First-principles data

Within r2SCAN, orthorhombic CaAu2Ge (calcium gold germanide) (space group Cmcm) is found to have a first-neighbor distance r(Au–Ge) of 2.59 Å and a first-neighbor distance r(Ca–Ge) of 3.00 Å.

triclinic CdIn2Te3Se (space group P1) was studied in r2SCAN+rVV10, where its first-neighbor distance r(In–Se) equals 2.62 Å, its first-neighbor distance r(Cd–Se) equals 2.67 Å and its first-neighbor distance r(In–Te) equals 2.79 Å.

Within r2SCAN+rVV10, LiHgGaCl4 (space group C2/m) is found to have a first-neighbor distance r(Ga–Cl) of 2.18 Å, a first-neighbor distance r(Li–Cl) of 2.38 Å and a first-neighbor distance r(Hg–Cl) of 3.49 Å.

Within r2SCAN, rhombohedral LiNpNSe (space group R-3m) is found to have a first-neighbor distance r(Np–N) of 2.29 Å and a first-neighbor distance r(Li–Se) of 2.43 Å.

V3Rh3Ir2 (space group Immm) was studied in r2SCAN, where its first-neighbor distance r(V–Ir) equals 2.53 Å and its first-neighbor distance r(V–Rh) equals 2.62 Å.

Mg2Pd3In5 (space group Cmc21) was studied in r2SCAN, where its first-neighbor distance r(Pd–In) equals 2.65 Å and its first-neighbor distance r(Mg–Pd) equals 2.72 Å.

Within r2SCAN, monoclinic Ho3NSe3 (space group C2/c) is found to have a first-neighbor distance r(Ho–N) of 2.22 Å and a first-neighbor distance r(Ho–Se) of 2.80 Å.

orthorhombic Pd8Sn2Ge (palladium tin germanide) (space group Immm) was studied in r2SCAN, where its first-neighbor distance r(Pd–Ge) equals 2.42 Å, its first-neighbor distance r(Pd–Sn) equals 2.72 Å and its dNN(Pd–Pd) equals 2.77 Å.

Within r2SCAN, Ba2Au5Ga3 (space group P-4m2) is found to have a first-neighbor distance r(Au–Ga) of 2.54 Å, a dNN(Ga–Ga) of 2.65 Å, a dNN(Au–Au) of 2.84 Å and a first-neighbor distance r(Ba–Au) of 3.39 Å.

tetragonal Ca9Al4 intermetallic (space group I4/m) was studied in r2SCAN, where its first-neighbor distance r(Ca–Al) equals 3.17 Å.

monoclinic Ta5Mo2 intermetallic (space group C2/m) was studied in r2SCAN, where its first-neighbor distance r(Ta–Mo) equals 2.72 Å.

Within r2SCAN, orthorhombic Pd3InBi2 intermetallic (space group Cmcm) is found to have a first-neighbor distance r(Pd–In) of 2.75 Å and a first-neighbor distance r(Pd–Bi) of 2.80 Å.

Within r2SCAN, Rh2AsO6 (space group Pnnm) is found to have a first-neighbor distance r(As–O) of 1.85 Å and a first-neighbor distance r(Rh–O) of 1.99 Å.

Within r2SCAN, orthorhombic Ti6AsN4 (space group Cmcm) is found to have a first-neighbor distance r(Ti–N) of 2.00 Å and a first-neighbor distance r(Ti–As) of 2.50 Å.

Within r2SCAN, Li5MnH8 (space group Cmmm) is found to have a first-neighbor distance r(Mn–H) of 1.64 Å and a first-neighbor distance r(Li–H) of 1.95 Å.

Within r2SCAN, Y2Sc2Sn2N (space group I4/mmm) is found to have a first-neighbor distance r(Sc–N) of 2.22 Å, a first-neighbor distance r(Y–N) of 2.55 Å and a first-neighbor distance r(Sc–Sn) of 3.10 Å.